Within BEEF-vdW, Ta7V6 (space group #166) (remark: doubtful: it includes the strain energy of another functional's geometry) is found to have an E_f of -0.04 eV atom⁻¹. Titanium-site gallium in PZT 50/50 (space group #160) (substitution level 1/4) was studied in PBEsol, where its substitution energy E_sub equals 5.61 eV. Within PBEsol, Zn4STe3 (space group #8) is found to have a median photon energy of the optical transitions of 4.567 eV. Pd substituting for Al (next to 8 Al and 4 Ti) in TiAl2 (space group I41/amd) (1 in 16) was studied in PBEsol, where its substitution energy E_sub equals -0.83 eV.